First-principles data

We ran DFT-r2SCAN on VPO5 [P-1, no. 2] and found that its density is 3.05 g/cm³, its energy above competing phases is 182 meV/atom and its cohesive energy is 5.43 eV/atom. When MnV5N3 [Cm, no. 8] (double counting: following, bands: pbesol, kelvin: 600) is calculated with PBEsol+DMFT at 600 K, the magnetic ions' share of the states at the poorer edge of the gap by DMFT, taken as 0 if there is no gap or a wide band sets it is 0.00 %.